At the rev-vdW-DF2//r2SCAN+rVV10 level, the reaction Br(g) → Br(surface) on InP(110) surface carrying 8.2 adsorbed bromine atoms per nm², with no adsorbates beforehand (surface unit cell of 1.47 nm²) (remark: r2SCAN+rVV10 missed its lab check on metals; a rebuilt layer, which a real surface needn't reach) shows a mean ΔE_rxn from zero up to this coverage of -2.66 eV.
According to r2SCAN+rVV10, the reaction 1/2 O2(g) → O(surface) on Ge(100)-(2×1) + 1 H per dimer atom + 0.8 O/nm² (surface unit cell of 1.28 nm²) (remark: this method missed its lab check on metals) has a mean ΔE_rxn from zero up to this coverage of -2.50 eV.
According to rev-vdW-DF2//r2SCAN+rVV10, the reaction N(surface) + H2O(g) + 1/2 H2(g) → O(surface) + NH3(g) on initially clean ZrN(100) with 1.2 nm⁻² N exchanged for O (surface unit cell of 0.84 nm²) (remark: not checked against measurements) has a mean ΔE_rxn from zero up to this coverage of -0.37 eV.
At the rev-vdW-DF2//r2SCAN+rVV10 level, the reaction 1/2 H2(g) → H(surface) on initially bare 4H-SiC(11-20), after adsorbing 7.5 H per nm² (1.07 nm² cell) (remark: r2SCAN+rVV10 missed its lab check on metals) shows a mean ΔE_rxn from zero up to this coverage of -1.21 eV and a coverage-averaged reaction energy, 3.7 nm⁻² → this coverage of -1.21 eV.
At the RPBE//r2SCAN+rVV10 level, the reaction H(g) → H(surface) on initially bare Ag(111), after adsorbing 20.8 H per nm² (0.86 nm² cell) (remark: r2SCAN+rVV10 missed its lab check; a rebuilt layer, which a real surface needn't reach) shows a mean ΔE_rxn from zero up to this coverage of -1.81 eV.
At the HSE06//r2SCAN+rVV10 level, the reaction F(g) → F(surface) on GaAs(110) surface carrying 17.7 adsorbed fluorine atoms per nm², with no adsorbates beforehand (surface unit cell of 1.35 nm²) (remark: r2SCAN+rVV10 missed its lab check on metals; a rebuilt layer, which a real surface needn't reach) shows a mean ΔE_rxn from zero up to this coverage of -4.03 eV.
At the RPBE//r2SCAN+rVV10 level, the reaction O(g) → O(surface) on clean Rh(111) surface after uptake of 24.1 O atoms/nm² (surface unit cell of 0.75 nm²) (remark: r2SCAN+rVV10 missed its lab check; a rebuilt layer, which a real surface needn't reach; r2SCAN+rVV10's magnetism here may be an artefact) shows a mean ΔE_rxn from zero up to this coverage of -3.70 eV.
According to rev-vdW-DF2//r2SCAN+rVV10, the reaction Cl(g) → Cl(surface) on clean Au(100) surface after uptake of 17.8 Cl atoms/nm² (surface unit cell of 1.34 nm²) (remark: r2SCAN+rVV10 missed its lab check; a lower structure may exist; a rebuilt layer, which a real surface needn't reach) has a mean ΔE_rxn from zero up to this coverage of -2.11 eV.
According to HSE06//r2SCAN+rVV10, the reaction HCl(g) → HCl(surface, split or whole) on initially bare Cu2O(111), after adsorbing 9.7 HCl per nm² (1.24 nm² cell) (remark: not checked against measurements; a rebuilt layer, which a real surface needn't reach) has a mean ΔE_rxn from zero up to this coverage of -1.39 eV and a coverage-averaged reaction energy, 7.3 nm⁻² → this coverage of -1.23 eV.
At the r2SCAN+rVV10 level, the reaction I(g) → I(surface) on clean Ru(0001) surface after uptake of 11.9 I atoms/nm² (surface unit cell of 0.76 nm²) (remark: this method missed its lab check; a rebuilt layer, which a real surface needn't reach) shows a mean ΔE_rxn from zero up to this coverage of -2.32 eV.
At the r2SCAN+rVV10 level, the reaction OH(surface) + HF(g) → F(surface) + H2O(g) on Si(111) with each top Si singly capped by OH, 2.6 OH per nm² of which are replaced by F (surface unit cell of 1.15 nm²) (remark: this method missed its lab check on metals) shows a mean ΔE_rxn from zero up to this coverage of -0.33 eV and a coverage-averaged reaction energy, 0.9 nm⁻² → this coverage of -0.33 eV.
At the RPBE//r2SCAN+rVV10 level, the reaction F(g) → F(surface) on clean W(100) surface after uptake of 1.3 F atoms/nm² (surface unit cell of 0.80 nm²) (remark: r2SCAN+rVV10 missed its lab check; r2SCAN+rVV10's magnetism here may be an artefact) shows a mean ΔE_rxn from zero up to this coverage of -5.25 eV.
According to RPBE//r2SCAN+rVV10, the reaction 1/2 F2(g) → F(surface) on clean Pd(111) surface after uptake of 5.1 F atoms/nm² (surface unit cell of 0.79 nm²) (remark: r2SCAN+rVV10 missed its lab check; its electronic state is in doubt; r2SCAN+rVV10's magnetism here may be an artefact) has a mean ΔE_rxn from zero up to this coverage of -1.74 eV and a coverage-averaged reaction energy, 3.8 nm⁻² → this coverage of -1.61 eV.
According to RPBE//r2SCAN+rVV10, the reaction S(g) → S(surface) on TiN(100) surface carrying 16.8 adsorbed sulfur atoms per nm², with no adsorbates beforehand (surface unit cell of 0.71 nm²) (remark: not checked against measurements; a rebuilt layer, which a real surface needn't reach; the slab may be too thin) has a mean ΔE_rxn from zero up to this coverage of -2.73 eV.
At the rev-vdW-DF2//r2SCAN+rVV10 level, the reaction O(surface) + 2 HF(g) → 2 F(surface) + H2O(g) on fluorinated TiO2 anatase (101) carrying 5.2 atop and 5.2 bridging F per square nanometre, after each of 5.2 O per square nanometre was replaced by 2 F (surface unit cell of 1.16 nm²) (remark: not checked against measurements; a rebuilt layer, which a real surface needn't reach) shows a mean ΔE_rxn from zero up to this coverage of -0.80 eV and a coverage-averaged reaction energy, 3.4 nm⁻² → this coverage of -1.00 eV.
At the r2SCAN+rVV10 level, the reaction O(g) → O(surface) on initially bare Si-Co-Si-trilayer-terminated CoSi2(111) after adsorption of 0.9 O per nm² (surface unit cell of 1.10 nm²) (remark: not checked against measurements) shows a mean ΔE_rxn from zero up to this coverage of -5.55 eV.
At the HSE06//r2SCAN+rVV10 level, the reaction O(surface) + 2 HF(g) → 2 F(surface) + H2O(g) on reconstructed fluorinated β-Ga2O3(010) surface exposing terminal and bridging F, following replacement of 2.2 O per nm² with 2 F each (surface unit cell of 1.37 nm²) (remark: not checked against measurements; a rebuilt layer, which a real surface needn't reach) shows a mean ΔE_rxn from zero up to this coverage of -0.85 eV.
According to rev-vdW-DF2//r2SCAN+rVV10, the reaction 1/2 S2(g) → S(surface) on clean Nb(110) surface after uptake of 19.6 S atoms/nm² (surface unit cell of 0.92 nm²) (remark: r2SCAN+rVV10 missed its lab check; a rebuilt layer, which a real surface needn't reach) has a mean ΔE_rxn from zero up to this coverage of -3.12 eV and a coverage-averaged reaction energy, 13.0 nm⁻² → this coverage of -2.78 eV.
At the HSE06//r2SCAN+rVV10 level, the reaction H(surface) + 1/2 F2(g) → F(surface) + 1/2 H2(g) on diamond(111), with one H on each top C atom, after replacing 9.1 H per nm² by F (0.88 nm² cell) (remark: r2SCAN+rVV10 missed its lab check on metals) shows a mean ΔE_rxn from zero up to this coverage of -1.87 eV.
According to RPBE//r2SCAN+rVV10, the reaction O(surface) + F2(g) → 2 F(surface) + 1/2 O2(g) on rearranged form of bare monoclinic ZrO2(001), after replacing 0.9 O per nm² by 2 F each (1.07 nm² cell) (remark: not checked against measurements; a rebuilt layer, which a real surface needn't reach) has a mean ΔE_rxn from zero up to this coverage of -5.49 eV.
At the rev-vdW-DF2//r2SCAN+rVV10 level, the reaction NH2(surface) + 1/2 Cl2(g) → Cl(surface) + 1/2 N2(g) + H2(g) on β-Si3N4(10-10) terminated by 4.5 NH2 and 4.5 NH per nm², after substitution of 4.5 NH2 per nm² by Cl (surface unit cell of 1.32 nm²) (remark: not checked against measurements) shows a mean ΔE_rxn from zero up to this coverage of -0.21 eV.
According to r2SCAN+rVV10, the reaction 1/2 F2(g) → F(surface) on clean Ir(100) surface after uptake of 10.2 F atoms/nm² (surface unit cell of 1.18 nm²) (remark: this method missed its lab check) has a mean ΔE_rxn from zero up to this coverage of -2.85 eV and a coverage-averaged reaction energy, 6.8 nm⁻² → this coverage of -2.58 eV.
According to RPBE//r2SCAN+rVV10, the reaction O(surface) + F2(g) → 2 F(surface) + 1/2 O2(g) on reconstructed fluorinated h-La2O3(0001) with F, after substitution of 0.8 O nm⁻² by 2 F apiece (surface unit cell of 1.20 nm²) (remark: not checked against measurements) has a mean ΔE_rxn from zero up to this coverage of -4.12 eV.
At the HSE06//r2SCAN+rVV10 level, the reaction 2 N(surface) + 3/2 O2(g) → 3 O(surface) + N2(g) on initially bare GaN(10-10), after replacing 2 N by 3 O at 2.0 places per nm² (surface unit cell of 0.99 nm²) (remark: not checked against measurements) shows a mean ΔE_rxn from zero up to this coverage of -8.54 eV.